Calculated properties

amorphous SiO2 with 4.1 OH per nm², HfCl4 adsorbed, 1.45 nm² cell
functional: optB88-vdW//r²SCAN+rVV10
remark: not checked against measurements; one patch of a glass that a learned potential made; the slab has a lower form
molecular adsorption energy, E(surface + molecule) − E(surface) − E(molecule): -1.28 eV

bare (110) face of tungsten, bis(ethylcyclopentadienyl)ruthenium adsorbed on a full inhibitor layer of aniline (bound by aniline → C6H6N* + ½ H2; 2.0 per nm²), less one molecule per cell,, 1.48 nm² supercell
functional: rev-vdW-DF2//r²SCAN+rVV10
remark: not checked against measurements
molecular adsorption energy, E(surface + molecule) − E(surface) − E(molecule): -2.95 eV